Within r2SCAN ΔSCF, an O atom (neighbours Ga at 1.84 Å (which has 4 O), Zn at 1.96 Å (4 O), In at 2.04 Å (4 O); 2.72 Å from the defect) at an O vacancy (charge +2; the missing O was bonded to 2 In and 1 Zn; nearest metals In at 2.3 Å, In at 2.6 Å, Zn at 2.8 Å, Ga at 2.9 Å and Ga at 3.4 Å) in amorphous In-Ga-Zn oxide (In:Ga:Zn = 3:2:1) (remark: not checked against measurements; a learned potential made the glass; without the cell's charged background, about 0.2 eV higher per unit of positive charge) is found to have a core-level O 1s binding-energy shift (relative to its element's mean in the defect-free film) of 0.23 eV.

An added O atom (bonded to 6 Ti at 2.17 to 2.22 Å; 4.2 Å into the electrode from the electrode's outer plane) at O on N's site (4.2 Å into the electrode from the electrode's outer plane) in a stack of TiN(001)/m-HfO<sub>2</sub>(010)/TiN(001) stack with 3.7 extra O atoms per nm² was studied in LAK ΔSCF on r2SCAN geometries (remark: atoms' shifts narrowly missed their lab check; one small model of the interface; the shift's zero is unsure by a few tenths of an eV; includes this model's interface dipole), where its core-level O 1s binding-energy shift (relative to the mean line 3 to 5.5 Å from the metal in the monoclinic HfO2(010) without the defect) equals 0.49 eV.

An O atom (neighbours Zn at 1.93 Å (which has 4 O), Zn at 2.02 Å (5 O), Zn at 2.05 Å (4 O), In at 2.12 Å (5 O)) in amorphous oxide with a metal composition of In:Ga:Zn = 1:3:6 (quenched structure 3, no defects) was studied in r2SCAN ΔSCF (remark: not checked against measurements; a learned potential made the glass), where its core-level O 1s binding-energy shift (relative to its element's mean in the defect-free film) equals -0.83 eV.

An O atom (in NO; bonded to N) of reacted FNO (split into F (on Cu) and NO (on Cu)) on pristine Cu(111) (at a coverage of 1.14/nm²) was studied in r2SCAN ΔSCF on r2SCAN+rVV10 geometries (remark: not checked against measurements; other products may be lower), where its core-level O 1s binding-energy shift (relative to O bonded to N in gaseous FNO, after adding the adsorbate-free surface's work function) equals -8.39 eV, its initial-state part of the O 1s shift (relative to O bonded to N in gaseous FNO, after adding the adsorbate-free surface's work function) equals -2.23 eV and its final-state (screening) part of the O 1s shift (relative to O bonded to N in gaseous FNO, after adding the adsorbate-free surface's work function) equals -6.16 eV.

Within r2SCAN ΔSCF on HSE06 geometries, an O atom (bonded to 2 Si at 1.62 to 1.64 Å with an angle of 132°; 3.1 Å from the defect's centre; 2.9 Å into the amorphous SiO2 from the interface) at an O vacancy (charge 0; 0.2 Å into the Si0.75Ge0.25 from the interface) in a stack of Si<sub>0.75</sub>Ge<sub>0.25</sub>(001)/SiO<sub>2</sub> heterostructure with the Si<sub>0.75</sub>Ge<sub>0.25</sub> epitaxially strained to Si (remark: atoms' shifts narrowly missed their lab check; one small model of the interface; the alloy is an ordered stand-in) is found to have a core-level O 1s binding-energy shift (relative to the same atom without the defect) of 0.04 eV.

The O atom (of those within 4 Å) whose 1s level changes most at an O vacancy (charge 0) in a-InGaZnO<sub>4</sub> at a low density of 5.24 g/cm³ was studied in r2SCAN ΔSCF (remark: not checked against measurements; a learned potential made the glass; some sites aren't minima in HSE06; some sites include a lasting rearrangement of the glass), where its core-level O 1s binding-energy shift (relative to its element's mean in the defect-free film, mean over 32 sites) equals 0.08 eV, its core-level O 1s binding-energy shift (relative to its element's mean in the defect-free film, lowest of 32 sites) equals -0.76 eV, its core-level O 1s binding-energy shift (relative to its element's mean in the defect-free film, highest of 32 sites) equals 0.91 eV, its scatter (1σ) of the core-level O 1s binding-energy shift (over 32 sites) equals 0.44 eV, its core-level O 1s binding-energy shift (relative to its element's mean in the defect-free film, mean over the 4 sites where it's bonded to 1 Ga and 2 Zn) equals 0.43 eV and its core-level O 1s binding-energy shift (relative to its element's mean in the defect-free film, mean over the 3 sites where it's bonded to 1 Ga and 3 Zn) equals 0.63 eV.

Ge incorporated on the Ga sublattice in β-Ga<sub>2</sub>O<sub>3</sub> (charge +1, on the Ga site with 4 O at 1.84 to 1.87 Å, atom: O with 1 Ge at 1.78 Å and 3 Ga at 2.06 to 2.18 Å, 1.8 Å from the defect) was studied in r2SCAN ΔSCF (remark: such values missed their lab check), where its core-level O 1s binding-energy shift (relative to the same site in the perfect crystal) equals 0.84 eV, its core-level O 1s binding-energy shift (relative to the mean over O's sites in the perfect crystal) equals 0.94 eV, its initial-state part of the O 1s shift (relative to the same site in the perfect crystal) equals 0.82 eV and its final-state (screening) part of the O 1s shift (relative to the same site in the perfect crystal) equals 0.02 eV.

Within LAK ΔSCF on r2SCAN geometries, an O atom (neighbours Ga at 1.81 Å (which has 3 O), Zn at 1.99 Å (5 O), In at 2.12 Å (5 O); 2.75 Å from the defect) at an O vacancy holding two H (charge 0; as two H on metals; the missing O was bonded to 1 Ga and 2 Zn; nearest metals Zn at 1.8 Å, Zn at 1.9 Å, Ga at 2.4 Å, Zn at 3.3 Å and Ga at 3.3 Å) in amorphous oxide with a metal composition of In:Ga:Zn = 1:1:4 (remark: not checked against measurements; a learned potential made the glass) is found to have a core-level O 1s binding-energy shift (relative to its element's mean in the defect-free film) of -0.41 eV.

An O atom (bonded to 2 Si at 1.62 to 1.67 Å with an angle of 127°; 2.6 Å from the defect's centre; 4.1 Å into the amorphous SiO2 from the electrode's outer plane) at an O vacancy (3.8 Å into the amorphous SiO2 from the electrode's outer plane) in a stack of Ru(0001)/a-SiO<sub>2</sub>/Ru(0001) (+1.1 O/nm²) was studied in LAK ΔSCF on r2SCAN geometries (remark: atoms' shifts narrowly missed their lab check; one small model of the interface), where its core-level O 1s binding-energy shift (relative to the same atom without the defect) equals -0.42 eV.

Within HSE06 ΔSCF on r2SCAN+rVV10 geometries, an O atom (bonded to C, and to Zn of the surface) of intact adsorbed acetic acid on hydroxylated wurtzite ZnO(0001), with 5.6 bridging OH per nm² (coverage 0.92 per nm²) (remark: not checked against measurements; the slab has an unscreened polarization field; at best metastable, as a reacted form is lower; a bond of the surface opens) is found to have a core-level O 1s binding-energy shift (relative to O bonded to C in gaseous AcOH) of -4.52 eV.

Within HSE06 ΔSCF on r2SCAN+rVV10 geometries, an O atom (bonded to C, and to Al of the surface) of intact adsorbed acetic acid on am-Al<sub>2</sub>O<sub>3</sub> with a surface F concentration of 7.2 at./nm² (at a coverage of 0.90/nm²) (remark: not checked against measurements; one small patch, and a learned potential made the glass; the surface is metastable, as it has a lower form) is found to have a core-level O 1s binding-energy shift (relative to O bonded to C in gaseous AcOH) of 1.90 eV.

An O atom (bonded to H and C, and to Si of the surface; donating an H bond to O) of intact adsorbed acetylacetone (enol) on pristine (010) facet of Pnma NiSi (smallest lattice constant b) (at a coverage of 0.89/nm²) was studied in r2SCAN ΔSCF on r2SCAN+rVV10 geometries (remark: not checked against measurements; the thin slab distorts; the surface is metastable, as it has a lower form), where its core-level O 1s binding-energy shift (relative to O bonded to H and C in gaseous Hacac, after adding the adsorbate-free surface's work function) equals -0.60 eV, its initial-state part of the O 1s shift (relative to O bonded to H and C in gaseous Hacac, after adding the adsorbate-free surface's work function) equals 2.11 eV and its final-state (screening) part of the O 1s shift (relative to O bonded to H and C in gaseous Hacac, after adding the adsorbate-free surface's work function) equals -2.71 eV.

An O atom (neighbours Zn at 1.99 Å (which has 4 O), In at 2.14 Å (6 O), In at 2.17 Å (6 O), In at 2.17 Å (5 O)) in amorphous In-Zn oxide (In:Zn = 1:2) (defect-free, quenched sample 1) was studied in r2SCAN ΔSCF (remark: not checked against measurements; a learned potential made the glass), where its core-level O 1s binding-energy shift (relative to its element's mean in the defect-free film) equals 0.24 eV.

An O atom (bonded to 3 Al at 1.78 to 1.82 Å; 2.9 Å from the defect's centre; 1.5 Å into the amorphous Al2O3 from the interface) at an O vacancy with added N (charge 0; spin moment 1 μB; 0.6 Å into the amorphous InGaZnO4 from the interface) in a stack of amorphous Al<sub>2</sub>O<sub>3</sub> on an amorphous InGaZnO<sub>4</sub> substrate was studied in PBEsol ΔSCF on HSE06 geometries (remark: atoms' shifts narrowly missed their lab check; one small model of the interface; the mean of any spin-split line; the band offset between the layers probably has the wrong sign), where its core-level O 1s binding-energy shift (relative to the mean line inside the amorphous InGaZnO4 without the defect) equals 1.11 eV.

An O atom (bonded to 2 Si at 1.67 to 1.68 Å with an angle of 142°; 2.9 Å from the defect's centre; 2.0 Å into the Si from the interface) at a regular Si-Si bond with added 2 H (charge 0; 1.3 Å into the Si from the interface) in a stack of Si(001)–SiO<sub>2</sub> interface model 2 was studied in HSE06 ΔSCF (remark: atoms' shifts narrowly missed their lab check; one small model of the interface; atoms move off their sites; the named bond stays whole, and another breaks), where its core-level O 1s binding-energy shift (relative to the same atom without the defect) equals -0.05 eV.

The O atom (of those within 4 Å) whose 1s level changes most at an O vacancy holding one H (charge +1) in amorphous In-Ga-Zn oxide (In:Ga:Zn = 5:1:3) was studied in HSE06 ΔSCF on r2SCAN geometries (remark: not checked against measurements; a learned potential made the glass; without the cell's charged background, about 0.2 eV higher per unit of positive charge; some sites aren't minima in HSE06; some sites include a lasting rearrangement of the glass), where its core-level O 1s binding-energy shift (relative to its element's mean in the defect-free film, mean over 12 sites) equals 0.10 eV, its core-level O 1s binding-energy shift (relative to its element's mean in the defect-free film, lowest of 12 sites) equals -0.75 eV, its core-level O 1s binding-energy shift (relative to its element's mean in the defect-free film, highest of 12 sites) equals 0.60 eV, its core-level O 1s binding-energy shift (relative to its element's mean in the defect-free film, mean over the 3 sites where it's bonded to 2 In, 1 Ga and 1 Zn) equals 0.37 eV and its core-level O 1s binding-energy shift (relative to its element's mean in the defect-free film, mean over the 3 sites where it's bonded to 3 In and 1 Zn) equals 0.09 eV.

Within PBEsol ΔSCF on r2SCAN+rVV10 geometries, an O atom (bonded to C, and to Ti of the surface; O-C 1.23 Å, O-surface Ti 2.13 Å) of intact adsorbed tricarbonyl(1,3-cyclohexadiene)ruthenium on bare TiN(100) (coverage 0.86 per nm²) (remark: not checked against measurements) is found to have a core-level O 1s binding-energy shift (relative to O bonded to C in gaseous Ru(chd)(CO)3, after adding the adsorbate-free surface's work function) of -4.31 eV.

An O atom (of a hydroxyl; neighbours In at 2.17 Å (which has 5 O), In at 2.19 Å (5 O), In at 2.61 Å (6 O); H at 0.971 Å; 0.97 Å from the defect) at an O vacancy holding two H (charge +2; as one H on metal and a hydroxyl; the missing O was bonded to 4 In; nearest metals In at 1.9 Å, In at 2.2 Å, In at 2.3 Å, In at 2.5 Å and In at 3.7 Å) in amorphous In2O3 was studied in LAK ΔSCF on r2SCAN geometries (remark: a learned potential made the glass; without the cell's charged background, about 0.2 eV higher per unit of positive charge), where its core-level O 1s binding-energy shift (relative to its element's mean in the defect-free film) equals 2.52 eV.

Within HSE06 ΔSCF on r2SCAN geometries, an O atom (of a hydroxyl; neighbours Ga at 1.98 Å (which has 5 O), Ga at 2.10 Å (5 O), In at 2.14 Å (6 O); H at 1.005 Å; 1.01 Å from the defect) at interstitial H (charge +1; as a hydroxyl; nearest metals Ga at 2.5 Å, Ga at 2.6 Å, In at 2.7 Å, In at 2.8 Å and In at 2.9 Å) in a-InGaO (In:Ga = 2:1) (remark: a learned potential made the glass; without the cell's charged background, about 0.2 eV higher per unit of positive charge) is found to have a core-level O 1s binding-energy shift (relative to its element's mean in the defect-free film) of 1.52 eV.

Within r2SCAN ΔSCF, an O atom (neighbours Zn at 2.04 Å (which has 4 O), Zn at 2.04 Å (5 O), In at 2.14 Å (6 O), In at 2.16 Å (6 O)) in a-InZnO (In:Zn = 1:3) (quenched structure 3, no defects) (remark: not checked against measurements; a learned potential made the glass) is found to have a core-level O 1s binding-energy shift (relative to its element's mean in the defect-free film) of -0.15 eV.

Within r2SCAN ΔSCF, the vacancy-H pair (V<sub>Zr</sub>–H<sub>i</sub>) in monoclinic ZrO<sub>2</sub> (space group P2<sub>1</sub>/c) (charge -3, atom: O with 3 Zr at 2.04 to 2.17 Å, 2.4 Å from the defect) (remark: such values missed their lab check) is found to have a core-level O 1s binding-energy shift (relative to the same site in the perfect crystal) of -1.21 eV, a core-level O 1s binding-energy shift (relative to the mean over O's sites in the perfect crystal) of -0.98 eV, an initial-state part of the O 1s shift (relative to the same site in the perfect crystal) of -1.17 eV and a final-state (screening) part of the O 1s shift (relative to the same site in the perfect crystal) of -0.04 eV.

An O atom (neighbours Ga at 1.80 Å (which has 4 O), Ga at 1.81 Å (4 O), In at 2.60 Å (6 O)) in amorphous oxide with a metal composition of In:Ga:Zn = 2:1:1 (quenched structure 2, no defects) was studied in r2SCAN ΔSCF (remark: not checked against measurements; a learned potential made the glass), where its core-level O 1s binding-energy shift (relative to its element's mean in the defect-free film) equals 0.08 eV.

Within LAK ΔSCF on r2SCAN geometries, a random atom in amorphous oxide with a metal composition of In:Ga:Zn = 1:1:2 (defect-free) (remark: not checked against measurements; a learned potential made the glass) is found to have a core-level O 1s binding-energy shift (relative to its element's mean in the defect-free film, mean over 48 sites) of -0.04 eV, a core-level O 1s binding-energy shift (relative to its element's mean in the defect-free film, lowest of 48 sites) of -0.97 eV, a core-level O 1s binding-energy shift (relative to its element's mean in the defect-free film, highest of 48 sites) of 1.50 eV, a scatter (1σ) of the core-level O 1s binding-energy shift (over 48 sites) of 0.44 eV, a core-level O 1s binding-energy shift (relative to its element's mean in the defect-free film, mean over the 4 sites where it's bonded to 2 Ga and 1 Zn) of 0.33 eV and a core-level O 1s binding-energy shift (relative to its element's mean in the defect-free film, mean over the 4 sites where it's bonded to 1 Ga and 2 Zn) of -0.18 eV.

Within RPBE ΔSCF on r2SCAN+rVV10 geometries, an O atom (in C9H10O3Ru; bonded to C, and to Ru of the surface) of reacted tricarbonyl(2,3-dimethylbutadiene)ruthenium (split into C8H10O2Ru (on Ru) and CO (on Ru)) on pristine Ru(0001) (at a coverage of 0.99/nm²) (remark: not checked against measurements; other products may be lower) is found to have a core-level O 1s binding-energy shift (relative to O bonded to C in gaseous Ru(dmbd)(CO)3, after adding the adsorbate-free surface's work function) of -3.48 eV.